DFT results

At the r²SCAN+rVV10 level, InMe3 adsorbed on fluorinated bixbyite Y2O3(111), with 9.3 F per nm² (coverage 0.52 × 10¹⁴ cm⁻², molecular state) (remark: one of several forms of this termination) shows a shortest C_ads–Y_surf bond distance of 2.98 Å, a shortest In_ads–O_surf bond distance of 2.22 Å and a maximum change in In–C bond length upon adsorption of 0.061 Å.